DFT-PBEsol predicts that AuBa2NRh (P4/mmm) has a calculated band gap of 0.00 eV.
DFT-HSE06 gives AuMoZr2 (P4/mmm) a calculated band gap of 0.00 eV.
r2SCAN-L predicts that AgCl6Te (Fm-3m) has a calculated band gap of 0.00 eV.
HISS gives ordered Zr0.6Ti0.4S2 (C2/m) a calculated band gap of 1.55 eV.